{"compound": "Ga-Zn-O in the amorphous phase (Ga:Zn at. ratio 1:2)", "system": "Zn atom (bonded to 4 O; 2.46 Å from the defect) at interstitial H (charge +1; as a hydroxyl; nearest metals Zn at 2.3 Å, Zn at 2.5 Å, Ga at 2.6 Å, Zn at 2.8 Å and Zn at 2.9 Å)", "method": "LAK on r2SCAN geometries", "remark": "such values missed their lab check; a learned potential made the glass", "electric quadrupole interaction constant C_Q(⁶⁷Zn) [MHz]": 26.8}